[GGA-PBEsol] CsCuBr3 (P63/mmc): largest spin moment on one atom = 0.284 μB
[GGA-PBE] Ta5Fe4Si4 (I4/m): largest spin moment on one atom = 0.000 μB
[vdW-DF-cx] NbRuO4 (P21/c), pressurized to 4 GPa: largest spin moment on one atom = 0.045 μB
[r²SCAN] La8Ni2V2O17 (C2): largest spin moment on one atom = 1.810 μB